We ran r2SCAN on tetragonal CrFe2Rh [I4/mmm] (remark: doubtful) and found that its lowest q = 0 optical phonon frequency ν_opt (minus sign if imaginary) is 148.6 cm-1.

We ran r2SCAN on rhombohedral Sc2GeO4 [R-3m] (under 4.5 GPa pressure) and found that its electron band mass is 0.62 m₀.

We ran LAK on V3B4 [Immm] and found that its DOS within ~0.2 eV of EF is 0.377 states/eV per atom.

We ran HSE06 on hexagonal MgYAu2 [P6_3/mmc] and found that its stiffness matrix element C33 is 154.1 GPa, its stiffness matrix element C44 is 31.22 GPa, its Voigt-Reuss-Hill Poisson ratio ν_VRH is 0.337, its speed of sound (longitudinal, polycrystalline) is 3.660 km s⁻¹, its transverse sound velocity vt of the polycrystalline aggregate is 1.815 km s⁻¹ and its θD from elastic constants is 219.2 K.

We ran r2SCAN on monoclinic InNbO4 [P2/c] (uniaxial strain ε = +1.5% along [010]) and found that its threshold energy for strong absorption (10 per micrometer) is 4.201 eV, its reflectance at 589 nm is 15.63 %, its refractive index at 589 nm is 2.307, its extinction coefficient k at 589 nm is 0.000, its refractive index at 193 nm is 1.921 and its extinction coefficient k at 193 nm is 1.323.

When rhombohedral Cd5Zn2S6Se [R3m] is calculated with Stillinger-Weber (force field), the stiffness matrix element C44 is 36.04 GPa, the Voigt-Reuss-Hill Poisson ratio ν_VRH is 0.255, the speed of sound (longitudinal, polycrystalline) is 5.024 km s⁻¹, the transverse sound velocity vt of the polycrystalline aggregate is 2.880 km s⁻¹ and the θD from elastic constants is 331.5 K.

We ran HSE06 on orthorhombic Ti2BiSb3 [Fmm2] ((001)-plane biaxial strain: +0.5%) and found that its calculated VBM–CBM gap is 0.00 eV.

We ran PET-OMAD-S+D3(BJ) (machine-learned potential) on C2ClNO [P-1] (at 1.5 GPa) and found that its mean atomic volume is 14.6 Å3/atom.